{"formula": "amorphous InGaZnO4 of low density (5.24 g/cm³)", "case": "O vacancy holding one H (charge 0; as H on metal; the missing O was bonded to 1 Ga and 2 Zn; nearest metals Ga at 1.7 Å, Zn at 1.8 Å, Zn at 1.8 Å, In at 3.1 Å and Zn at 3.5 Å)", "xc": "DFT-r2SCAN", "remark": "not checked against measurements; a learned potential made the glass; it may ionize in a larger cell; this form is never the stable one in HSE06", "square root of the second central moment of the full EPR spectrum due to In, Ga and H hyperfine interactions [mT]": 65.7, "square root of the second central moment of the full EPR spectrum due to In, Ga and H hyperfine interactions without the nucleus contributing most [mT]": 47.1, "normalized participation ratio of the spin density (~170-atom cell)": 0.051}
{"formula": "electron-attachment-induced OH loss from gas-phase PdO(OH) giving PdO⁻", "xc": "r2SCAN-D4//ωB97X-D3(BJ)", "remark": "not checked against measurements", "thermodynamic threshold energy at 0 K [eV]": 1.32}
{"formula": "bare monoclinic ZrO2(-111)", "case": "ordered monolayer of the thiol C18H38S (R-SH → RS* + H*, R = octadecyl, H* on a surface anion), 2.25 molecules per nm², 1 per cell", "xc": "BEEF-vdW on rev-vdW-DF2 geometries", "remark": "not checked against measurements", "energy of reaction per attached molecule starting from the unfunctionalised substrate and the gas (negative if downhill) [eV]": -2.23}
{"formula": "amorphous oxide with a metal composition of In:Ga:Zn = 1:1:4", "case": "O atom (bonded to 2 Ga and 2 Zn; 3.98 Å from the defect) at interstitial H (charge -1; as a hydroxyl; nearest metals Zn at 2.5 Å, In at 2.5 Å, Zn at 2.6 Å, Zn at 2.6 Å and In at 2.7 Å)", "xc": "HSE06 on r2SCAN geometries", "remark": "such values missed their lab check; a learned potential made the glass; it may ionize in a larger cell; metals trap two of the electrons, and in HSE06 such forms are almost never as stable as charge +1; includes a lasting rearrangement of the glass", "¹⁷O quadrupole coupling constant (C_Q) [MHz]": -2.85}